## α-cristobalite SiO2(101) with 4.9 single silanols per nm², reaction O-SiH3* + N2O → O-SiH2(OH)* + N2 (oxidant's insertion; following O-H* + SiH3(NiPr2) → O-SiH3* + HNiPr2; the grafted Si is bonded to one O of the surface), 1.63 nm² cell
transition-state theory on ωB97M-V//r2SCAN+rVV10 with a CCSD(T) cluster correction results
remark: not checked against measurements
log₁₀ of the first-order rate constant for reaction from the adsorbed state, in s⁻¹, at 300 °C: -5.7
log₁₀ of the first-order rate constant for reaction from the adsorbed state, in s⁻¹, at 400 °C: -3.0

## hydrogen-terminated Si(001)-2×1 surface, reaction H* + H* → H2(g) (recombinative desorption) with one atom from each of two neighbouring top atoms that aren't dimerised (GeH-H and GeH-H), periodic surface cell, 2.36 nm²
transition-state theory on RPBE//r2SCAN+rVV10 results
remark: r2SCAN+rVV10 missed its lab check on barriers; a lower path may exist
log₁₀ of the first-order rate constant for barrier crossing at 400 °C, in s⁻¹: 1.1
log₁₀ of the first-order rate constant for barrier crossing at 600 °C, in s⁻¹: 4.4
log₁₀ of the first-order rate constant for barrier crossing at 800 °C, in s⁻¹: 6.5
log₁₀ of the first-order rate constant for barrier crossing at 1000 °C, in s⁻¹: 8.0

## Si(001)-(2×1):H surface, apart from the reacting sites, reaction GeCl4(g) → GeCl3* + Cl* (dissociative adsorption) at neighbouring atoms of two dimers in one row (bare Ge and bare Ge), periodic surface cell, 2.36 nm²
transition-state theory on HSE06-D3(BJ)//r2SCAN+rVV10 results
remark: r2SCAN+rVV10 missed its lab check on barriers; a lower path may exist
log₁₀ of the first-order rate constant for reaction from the adsorbed state, in s⁻¹, at 800 °C: 11.4
log₁₀ of the first-order rate constant for reaction from the adsorbed state, in s⁻¹, at 1000 °C: 11.6